Calculated properties

* orthorhombic HgZnSn2Sb4 in Ama2, orthorhombic: r2SCAN theoretical band gap 0.0 eV
* orthorhombic MgVO3 in Cmcm, orthorhombic, (010)-oriented surface, 15.2 Å thick: r²SCAN+rVV10 theoretical band gap 1.5 eV
* AgZnHgGaS2Se2 in Cm: PBEsol+D3 (remark: doubtful: the gap is so narrow that the bands may be crossed or inverted) theoretical band gap 0.1 eV
* monoclinic In2Ga2Se5Te in Cm, monoclinic: HSE06+D3(BJ) theoretical band gap 0.9 eV
* rhombohedral KTlI2 in R-3m, rhombohedral, (11-20)-oriented surface, 4.9 Å thick: HSEsol theoretical band gap 4.2 eV
* tetragonal CsK2Br3 in I4/mmm, tetragonal: HSE06 theoretical band gap 5.4 eV
* SrLaAgIn, slab cut parallel to the (110) plane, thickness ~8 Å, Ga replacing the outermost In atoms: HISS+SOC theoretical band gap 0.0 eV
* YFBr2 in P63/mmc, sheet, 3 layers: HSE12s theoretical band gap 5.3 eV
* tetragonal CuSO4 in P-42c, tetragonal, (101)-oriented surface, 7.9 Å thick: HSE06 theoretical band gap 3.4 eV
* orthorhombic FeCo3Ge in Cmcm, orthorhombic: HSE03 theoretical band gap 0.0 eV
* tetragonal Al2AsBi in I-42d, tetragonal, (110)-oriented surface, 4.3 Å thick: PBEsol theoretical band gap 1.5 eV
* monoclinic Li2Ta3N5 in C2/m, monoclinic, (110)-oriented surface, 7.7 Å thick: SG4 theoretical band gap 0.0 eV